Calculated properties

r²SCAN+rVV10 predicts that Cs3HClF (P21/m) has a distance to the next valence band of 0.00 eV. r²SCAN+rVV10 predicts that RbNa2YCl6 (R3) has a distance to the next valence band of 0.00 eV. r²SCAN+rVV10 gives C8H24Br2N4 (P21/c) a distance to the next valence band of 0.00 eV. r²SCAN gives LiP4N7 (C2/c) a distance to the next valence band of 0.62 eV. r²SCAN gives NaRaBS3 (C2/m) a distance to the next valence band of 0.07 eV. r²SCAN predicts that ZnAgPO4 (P21/c) has a distance to the next valence band of 0.00 eV. r²SCAN+rVV10 predicts that CeAgNaCl6 (P-31c) has a distance to the next valence band of 0.00 eV. r²SCAN predicts that Dy2SrO4 (Pnma) has a distance to the next valence band of 0.00 eV.